DFT results

Crystal	Symmetry	System	Functional	Remark	Result
beta-Ga2O3(1 0 0) surface	C2/m	thickness t = 5.9 Å	DFT-LDA	-	nearest-neighbor distance averaged over all atoms 1.850 angstrom; film thickness (nucleus to nucleus) 4.051 angstrom; closest atom–atom distance 1.836 angstrom
ZrTiN2(10-10) surface	R-3m	thickness t = 5.4 Å	GGA-PBE	-	nearest-neighbor distance averaged over all atoms 1.996 angstrom; film thickness (nucleus to nucleus) 4.241 angstrom; closest atom–atom distance 1.921 angstrom
hcp Al(0001) surface	-	thickness t = 7.0 Å	GGA-PBE	-	nearest-neighbor distance averaged over all atoms 2.855 angstrom; film thickness (nucleus to nucleus) 4.668 angstrom; closest atom–atom distance 2.855 angstrom
L12 AuAg3(1 1 1) surface	Pm-3m	thickness t = 7.2 Å	GGA-PBE	-	nearest-neighbor distance averaged over all atoms 2.921 angstrom; film thickness (nucleus to nucleus) 4.787 angstrom; closest atom–atom distance 2.911 angstrom
CoSbO4(1 0 0) surface	I-4m2	thickness t = 3.9 Å	GGA-PBE	-	nearest-neighbor distance averaged over all atoms 1.905 angstrom; film thickness (nucleus to nucleus) 2.757 angstrom; closest atom–atom distance 1.848 angstrom
SnCrTe3	-	ultrathin sheet	GGA-PBEsol	-	nearest-neighbor distance averaged over all atoms 2.733 angstrom; thickness t measured between outermost atomic centres 3.426 angstrom; lattice parameter along the a axis 6.948 angstrom; average bond length from Sn to its 4 closest atoms 2.769 angstrom
WSi2	-	thin film exposing the (101) face, roughly 9 Å in thickness, outermost Si sites occupied by As	GGA-PBEsol	-	nearest-neighbor distance averaged over all atoms 2.577 angstrom; thickness t measured between outermost atomic centres 7.995 angstrom; distance from a substituent to the closest unsubstituted atom of the slab 2.614 angstrom
Zr4C3N	R-3m	(11-20) surface, 8.3 Å film	GGA-PBE	-	nearest-neighbor distance averaged over all atoms 2.234 angstrom; film thickness (nucleus to nucleus) 6.530 angstrom; closest atom–atom distance 2.189 angstrom
BiSbSeTe2	R3m	ultrathin sheet, layer count 2	PBE+D3(BJ)	-	nearest-neighbor distance averaged over all atoms 3.012 angstrom; thickness t measured between outermost atomic centres 17.05 angstrom; mean spacing of neighbouring layers 9.884 angstrom
Mn2Fe3(1 0 0) surface	C2/m	thickness t = 6.9 Å	DFT-LDA	doubtful	nearest-neighbor distance averaged over all atoms 2.276 angstrom; film thickness (nucleus to nucleus) 5.925 angstrom; closest atom–atom distance 2.248 angstrom
Al3Ag	-	(111) film, about 9 Å thick, with Ga for the outermost Ag	GGA-PBEsol	-	nearest-neighbor distance averaged over all atoms 2.816 angstrom; thickness t measured between outermost atomic centres 6.967 angstrom; distance from a substituent to the closest unsubstituted atom of the slab 2.849 angstrom
Au2InSb(1 0 0) surface	P2_1/m	thickness t = 11.2 Å	GGA-PBE	-	nearest-neighbor distance averaged over all atoms 2.820 angstrom; film thickness (nucleus to nucleus) 9.364 angstrom; closest atom–atom distance 2.733 angstrom
PbO	Pmn2_1	ultrathin sheet, 1-layer slab	PBE+D3(BJ)	-	nearest-neighbor distance averaged over all atoms 2.242 angstrom; thickness t measured between outermost atomic centres 2.767 angstrom; lattice parameter along the a axis 3.538 angstrom; b-axis lattice constant 3.614 angstrom
CuAl2-type Ta2Ni(1 0 1) surface	-	thickness t = 3.8 Å	GGA-PBE	-	nearest-neighbor distance averaged over all atoms 2.521 angstrom; film thickness (nucleus to nucleus) 2.189 angstrom; closest atom–atom distance 2.486 angstrom
Ta2NbC3(10-10) surface	P-3m1	thickness t = 8.2 Å	GGA-PBEsol	-	nearest-neighbor distance averaged over all atoms 2.078 angstrom; film thickness (nucleus to nucleus) 6.967 angstrom; closest atom–atom distance 1.997 angstrom
CsCl-type SmCd(1 1 0) surface	-	thickness t = 5.4 Å	GGA-PBEsol	-	nearest-neighbor distance averaged over all atoms 3.190 angstrom; film thickness (nucleus to nucleus) 2.759 angstrom; closest atom–atom distance 3.190 angstrom
ScAg2	I4/mmm	(001) surface, 4.5 Å film	GGA-PBE	-	nearest-neighbor distance averaged over all atoms 2.966 angstrom; film thickness (nucleus to nucleus) 3.117 angstrom; closest atom–atom distance 2.966 angstrom
LuVS6	Pm	sheet, 2 layers	PBE+D3(BJ)	-	nearest-neighbor distance averaged over all atoms 2.276 angstrom; thickness t measured between outermost atomic centres 15.20 angstrom; mean spacing of neighbouring layers 9.030 angstrom
HfZrTi2N4(11-20) surface	R-3m	thickness t = 4.7 Å	GGA-PBE	-	nearest-neighbor distance averaged over all atoms 2.098 angstrom; film thickness (nucleus to nucleus) 3.062 angstrom; closest atom–atom distance 2.050 angstrom
NiAs-type SnCu(10-10) surface	P6_3/mmc	thickness t = 7.1 Å	GGA-PBEsol	-	nearest-neighbor distance averaged over all atoms 2.530 angstrom; film thickness (nucleus to nucleus) 5.358 angstrom; closest atom–atom distance 2.463 angstrom
CuFe(11-20) surface	R-3m	thickness t = 6.2 Å	GGA-PBEsol	-	nearest-neighbor distance averaged over all atoms 2.421 angstrom; film thickness (nucleus to nucleus) 4.872 angstrom; closest atom–atom distance 2.394 angstrom
TlGaTe2(1 0 1) surface	I4/mcm	thickness t = 10.5 Å	GGA-PBEsol	-	nearest-neighbor distance averaged over all atoms 2.755 angstrom; film thickness (nucleus to nucleus) 8.910 angstrom; closest atom–atom distance 2.482 angstrom
FeF2(0 0 1) surface	P4_2/mnm	thickness t = 7.1 Å	GGA-PBEsol	not the ground state	nearest-neighbor distance averaged over all atoms 1.936 angstrom; film thickness (nucleus to nucleus) 5.473 angstrom; closest atom–atom distance 1.895 angstrom
GeSn2N4(0 1 0) surface	P2_1/m	thickness t = 6.6 Å	r²SCAN	-	nearest-neighbor distance averaged over all atoms 1.883 angstrom; film thickness (nucleus to nucleus) 5.632 angstrom; closest atom–atom distance 1.739 angstrom